Computed values

crystal, case, method, remark, net Co growth per cycle (100 °C) [atoms/nm²], net Si growth per cycle (100 °C) [atoms/nm²]
"AB-type thermal ALD process (A = Co(Me-amd)2, B = Si2H6) for CoSi2 on CoSi2(110) terminated by both Co and Si", "doses: 10 Pa for 2 s then 100 Pa for 10 s, with 5 s purges, Me-amd: N,N'-dimethylacetamidinate", a mean-field microkinetic model on RPBE//rev-vdW-DF2 (worse than guessing on published processes), "this model missed its lab check; the model has no sink for the precursor's carbon, so any that stays limits growth; no growth of CoSi2; that may be false, as this functional puts deposition too far uphill; not yet steady", 0.00, 0.0083